First-principles data

compound & space group & system & method & remark & result \\
\hline
NaMg$_2$InSe$_4$ & I-42m & (100)-oriented surface, d$_{slab}$ = 9.4 Å & HISS & doubtful: it includes the strain energy of another functional's geometry & surface energy γ 0.6 J/m2 \\
CdZn$_3$Se$_2$Te$_2$ & Amm2 & - & DFT (PBEsol) & - & E$_f$ -0.5 eV per atom \\
In$_2$SSe$_2$ & C2/m & sheet, number of layers: 1 & rVV10 & - & CBM depth below vacuum 4.9 eV \\
MgRuNi$_2$C & P4/mmm & point defect $\mathrm{Fe_{Ru}}$, 1 out of 6 & r2SCAN+rVV10 & - & ΔE$_{sub}$ 0.6 eV \\
ordered Mg$_{0.75}$Zn$_{0.25}$Cu$_2$ & Cm & point defect $\mathrm{Pt_{Cu}}$ (site 3 of 4), 1 out of 24 & r2SCAN+SOC & doubtful: it includes the strain energy of another functional's geometry & ΔE$_{sub}$ -1.2 eV \\
ScHfZr$_6$ & Amm2 & substitutional vanadium impurity at the hafnium site, 1 out of 4 & r2SCAN+D3(BJ)-ATM & - & DOS near E$_F$ (about ±0.4 eV) 0.921 states/eV per atom \\
NbV$_2$Ga$_2$ & - & (001) film, film thickness ca. 10 Å, Miller indices {110} referred to the underlying tetragonal lattice & HSE06 hybrid DFT & - & magnetic moment 0.6 Bohr magnetons per atom \\
CaRh$_2$GaSi & I4mm & - & SevenNet-l3i5 (machine-learned potential) & - & elastic stiffness constant C$_{44}$ 34.25 GPa; polycrystalline Poisson's ratio ν (Hill average) 0.347; polycrystalline P-wave velocity 4.935 km/s; transverse acoustic velocity v$_T$ in polycrystalline form 2.388 km/s; Debye temperature from elastic constants 306.2 K \\
Ga$_4$AlAsSb$_4$ & Imm2 & point defect $\mathrm{Al_{Sb}}^{0}$ (site 1 of 4), periodic cell with 30 atoms & SOGGA & - & theoretical energy separation between the highest filled and lowest empty states 0.000 eV \\
Sc$_2$SiSe & Cmcm & - & mBEEF & doubtful: it includes the strain energy of another functional's geometry & E$_f$ -1.3 eV per atom \\
GdTe$_2$ & P4/nmm & (100)-oriented surface, d$_{slab}$ = 8.8 Å & DFT (PBEsol) & - & average nearest-neighbor distance ⟨d$_{NN}$⟩ 3.054 Å; slab thickness between the outermost nuclei 6.936 Å; shortest interatomic distance 3.012 Å \\
ZrTiSi & - & (001) film, thickness: approx. 7 Å, indexing: ordered cell, substitution: Nb for outermost Zr & HSE06 hybrid DFT & - & work function φ 4.1 eV \\
GaAl$_3$N$_2$P$_2$ & Cm & (010)-oriented surface, d$_{slab}$ = 5.2 Å & HSE06 hybrid DFT & - & CBM depth below vacuum 3.5 eV \\
Zr$_4$CN$_3$ & P4/mmm & (110)-oriented surface, d$_{slab}$ = 11.5 Å & rVV10 & - & DOS near E$_F$ (about ±0.2 eV) 0.376 states/eV per atom \\
Li4Pb2SnGeS4Se4 & P2 & - & PET-OMat-S (machine-learned potential) & - & volume per atom 24 A^3/atom \\
SrCo$_2$Ga$_5$ & Immm & (100)-oriented surface, d$_{slab}$ = 9.9 Å & r2SCAN meta-GGA & - & surface energy γ 1.3 J/m2 \\
Sn$_3$GeSSe$_7$ & Cm & sheet, number of layers: 1 & rVV10 & - & cleaving energy 0.4 J/m2 \\
Ti$_2$Pd$_9$Al & P4/mmm & point defect $\mathrm{Si_{Al}}$, 1 out of 4 & r2SCAN meta-GGA & - & DOS near E$_F$ (about ±0.4 eV) 0.346 states/eV per atom \\
BaSr$_5$N$_3$H$_3$ & P31m & - & PET-OMAD-S (machine-learned potential) & - & volume per atom 20 A^3/atom \\
InCoTiSe$_3$ & P2$_1$/m & point defect $\mathrm{In_{i}}^{0}$, supercell size: 36 atoms, reference: pure elements & r2SCAN meta-GGA & doubtful: it includes the strain energy of another functional's geometry & formation energy 0.8 eV \\
IrIn$_2$ & I4/mcm & (101)-oriented surface, d$_{slab}$ = 4.3 Å & r2SCAN+rVV10 & - & work function φ 4.2 eV \\
InGa2P3 & Pmn21 & neutral Ga-on-P antisite (next to 1 Ga and 3 In), 24-atom cell & HSE06 hybrid DFT & doubtful: the moment doesn't fit the electron count, so bands are partly filled on this k-mesh & theoretical largest eigenvalue gap in the neighborhood of the Fermi level 0.220 eV; theoretical energy separation between the highest filled and lowest empty states 0.000 eV; net spin magnetisation per cell 1 μB; maximum local spin moment 0.145 μB \\
V2RhGa & I4/mmm & Zn substituting for Ga, 1 in 8 & PET-OMAD-S (machine-learned potential) & - & ΔE$_{sub}$ 0.8 eV \\
NiAl$_2$O$_4$ & I4$_1$/amd & point defect $\mathrm{Te_{Ni}}$, 1 out of 4 & DFT (PBEsol) & - & DOS near E$_F$ (about ±0.4 eV) 0.230 states/eV per atom; spin polarization around the Fermi energy -91.20 %; net spin magnetisation per cell 4 μB; maximum local spin moment 1.365 μB \\
Sc$_2$SbBi & Pbcm & (010)-oriented surface, d$_{slab}$ = 10.8 Å & N12 & doubtful: it includes the strain energy of another functional's geometry & surface energy γ 0.8 J/m2 \\
Mg$_5$Pd$_2$Cu & Pbam & point defect $\mathrm{Ca_{Mg}}$ (13-fold site), 1 out of 20 & r2SCAN meta-GGA & - & DOS near E$_F$ (about ±0.4 eV) 0.328 states/eV per atom \\
Hg$_3$Se$_2$Te & Pmm2 & point defect $\mathrm{As_{Te}}$, 1 out of 4 & PET-OMat-S+D3(BJ) (machine-learned potential) & - & ΔE$_{sub}$ 0.9 eV \\
HfRuPtSi$_2$ & I-4m2 & (100)-oriented surface, d$_{slab}$ = 5.9 Å & HSE06 hybrid DFT & - & theoretical band-gap energy 0.0 eV \\
CdSe & Fm-3m & Au substituting for Cd, 1 in 16 & vdW-DF & doubtful: it includes the strain energy of another functional's geometry & ΔE$_{sub}$ 1.6 eV \\
Mg$_2$Y$_3$Sc & P4/mmm & - & r2SCAN meta-GGA & - & DOS near E$_F$ (about ±0.4 eV) 1.252 states/eV per atom \\
ordered Ge$_{0.6}$Si$_{0.4}$ & C2/c & point defect $\mathrm{Ga_{Ge}}$ (site 1 of 3), 1 out of 18 & MACE-MPA-0 (machine-learned potential) & - & ΔE$_{sub}$ 0.2 eV \\
corundum-type Ti$_2$O$_3$ & - & point defect $\mathrm{Mg_{Ti}}$, 1 out of 16 & r2SCAN meta-GGA & - & DOS near E$_F$ (about ±0.4 eV) 0.420 states/eV per atom \\